First-principles data

B2GP-PLYP-D3(BJ)//ωB97X-D3(BJ) predicts that electron-impact ion-pair formation from gas-phase Ca(OH) giving Ca⁺ + OH⁻ (remark: not checked against measurements) has a thermochemical threshold energy at 0 K of 8.27 eV.

CCSD(T)//ωB97X-D3(BJ) gives the gas-phase dissociative ionization e⁻ + GaH2Et → GaH2⁺ + C2H5 + 2 e⁻ (remark: not checked against measurements) a thermochemical threshold energy at 0 K of 10.05 eV.

CCSD(T)//ωB97X-D3(BJ) gives dissociative attachment of a free electron to an isolated MoF molecule producing Mo and F⁻ (remark: not checked against measurements) a thermochemical threshold energy at 0 K of 1.42 eV.

r2SCAN-D4//ωB97X-D3(BJ) gives the gas-phase dissociative electron attachment e⁻ + TiMeCl3 → TiMeCl2⁻ + Cl (remark: not checked against measurements) a thermochemical threshold energy at 0 K of 3.10 eV.

PBE0-D3(BJ)//ωB97X-D3(BJ) gives the gas-phase dissociative electron attachment e⁻ + InMe2(NMe2) → InMe2 + NMe2⁻ (remark: not checked against measurements) a thermochemical threshold energy at 0 K of 2.14 eV.

r2SCAN-D4//ωB97X-D3(BJ) predicts that the gas-phase dissociative electron attachment e⁻ + MgCl(NH2) → MgCl + NH2⁻ (remark: not checked against measurements) has a thermochemical threshold energy at 0 K of 2.77 eV.

PBE0-D3(BJ)//ωB97X-D3(BJ) predicts that the gas-phase dissociative electron attachment e⁻ + GeMe3(CH2tBu) → GeMe3⁻ + CH2tBu (remark: not checked against measurements) has a thermochemical threshold energy at 0 K of 2.08 eV.

ωB97M-V//ωB97X-D3(BJ) predicts that the gas-phase ion-pair formation e⁻ + HfClBr2 → HfBr2⁺ + Cl⁻ + e⁻ (remark: not checked against measurements) has a thermochemical threshold energy at 0 K of 9.03 eV.